Simulation summary

Sn$_{3}$AuCa$_{4}$ in Pmm2 / r²SCAN / σ$_{abs}$/V for a small spherical nanoparticle in water at λ = 400–700 nm: 18 μm²/μm³ / σ$_{abs}$/V for a small spherical nanoparticle in water at λ = 700–1350 nm: 7.8 μm²/μm³